Calculated properties

HfPt2SSe5 in P3m1, P_Se (site 5 of 5), 1 in 20 by DFT-LDA (remark: doubtful: it includes the strain energy of another functional's geometry) → substitution energy 1.4 eV
MgTl2CoF6 in Fm-3m, Hg_Tl, 1 in 6 by DFT (PBEsol) → substitution energy 2.0 eV